Simulation summary

crystal, space group, functional, average volume per atom [Å^3/atom]
WMo, "Cmmm, No. 65", DFT (r2SCAN), 15.8